Simulation summary

With r2SCAN meta-GGA, we obtain for ScBiAl₂O₆ in P4/mmm, no. 123 (remark: doubtful) a directionally averaged hole effective mass (harmonic mean) of 0.970 m_e.
Calculations on BaAgAs in P63/mmc with r2SCAN meta-GGA yield a theoretical band gap Eg of 0.33 eV.
With r2SCAN meta-GGA, we obtain for LaTiGe in P4/nmm, no. 129 (in the YTiGe lattice) a D(E) averaged from about 0.2 eV below to about 0.2 eV above EF of 1.047 states/eV per atom.
Calculations on monoclinic Ga₂O₃ (+3% isotropic strain within the (001) plane) with DFT (PBE) yield a strain energy per atom of 18.54 meV atom⁻¹ and an average in-plane stress (σxx + σyy)/2 (tensile > 0) of 9.050 GPa.
Calculations on InAlAsBi in R3m, no. 160 with PBE+D3(BJ) yield a heat of formation of -0.06 eV atom⁻¹.
Calculations on ZnPtF₆ in R-3, no. 148 (-0.5% uniaxial deformation along [11-20]) with DFT (PBEsol) (remark: doubtful) yield a CBM effective mass of 2.74 m_e.
With DFT (PBE), we obtain for a sheet of TiSnS2Se2 a D(E) averaged from about 0.2 eV below to about 0.2 eV above EF of 0.185 states/eV per atom.
Calculations on CuSnO2 in P4mm with PBE+D3(BJ) yield a D(E) averaged from about 0.2 eV below to about 0.2 eV above EF of 0.432 states/eV per atom, a mean Fermi speed of 3.308 10⁵ m/s, a G_VRH of 15.80 GPa, an E_Hill of 41.65 GPa, a C11 of 140.4 GPa and a C12 of 86.93 GPa.